CuCd4As3 in P-6m2 by PET-OMAD-S (machine-learned potential) → energy of formation 0.16 eV/atom
Ir₃NiSi₄ in #146 by PET-OMat-S (machine-learned potential) → energy of formation -0.55 eV/atom